Calculated properties

Within r²SCAN, Ba8In3 (space group Pm-3m, No. 221) is found to have a R at λ = 450 nm of 37 %, a R at λ = 550 nm of 34 %, a R at λ = 633 nm of 47 % and a R at λ = 650 nm of 48 %. Ca2Pt3Ga4Sn (space group P-4m2) was studied in r²SCAN, where its R at λ = 450 nm equals 51 %, its R at λ = 550 nm equals 58 %, its R at λ = 633 nm equals 60 % and its R at λ = 650 nm equals 59 %. K3Cd4F12 (space group Im-3) was studied in r²SCAN, where its R at λ = 450 nm equals 2 %, its R at λ = 550 nm equals 0.0 %, its R at λ = 633 nm equals 1 % and its R at λ = 650 nm equals 2 %. Within r²SCAN, HfNi4Au (space group F-43m) is found to have a R at λ = 450 nm of 45 %, a R at λ = 550 nm of 62 %, a R at λ = 633 nm of 66 % and a R at λ = 650 nm of 66 %. ErAgSi (space group P-62m) was studied in r²SCAN, where its R at λ = 450 nm equals 46 %, its R at λ = 550 nm equals 46 %, its R at λ = 633 nm equals 47 % and its R at λ = 650 nm equals 47 %. Ni6CuGa5 (space group Cmmm) was studied in r²SCAN, where its R at λ = 450 nm equals 40 %, its R at λ = 550 nm equals 44 %, its R at λ = 633 nm equals 50 % and its R at λ = 650 nm equals 50 %. Within r²SCAN, ScPdSn4 (space group I4/mcm, No. 140) is found to have a R at λ = 450 nm of 54 %, a R at λ = 550 nm of 57 %, a R at λ = 633 nm of 60 % and a R at λ = 650 nm of 60 %. Within r²SCAN, CeCm4N5 (space group R-3m, No. 166) is found to have a R at λ = 450 nm of 28 %, a R at λ = 550 nm of 28 %, a R at λ = 633 nm of 32 % and a R at λ = 650 nm of 32 %.